Calculated properties

According to r2SCAN+rVV10, Cu3PdCl8 [C2/m] has an effective hole mass along a direction tilted 18° from the normal to the b–c plane of 2.1 m0, a b-axis hole effective mass of 8.3 m0 and a valence-band hole effective mass at an angle of 18° to c of 10 m0.
At the r2SCAN meta-GGA level, YAgW2O8 [P-1, no. 2] shows a hole mass 25° off [10−1] of 0.88 m0, a hole mass 18° off [1−10] of 1.7 m0 and a hole mass 10° off [111] of 5.0 m0.
At the r2SCAN meta-GGA level, Ba2BiTcO6 [I4/m, no. 87] shows an effective hole mass parallel to the ab plane of 4.8 m0 and a hole mass parallel to the c-axis of 14 m0.
According to r2SCAN meta-GGA, NaCaAlSi2O7 [P2_1, no. 4] has an a-axis hole effective mass of 3.1 m0, a b-axis hole effective mass of 8.0 m0 and a hole mass parallel to the c-axis of 12 m0.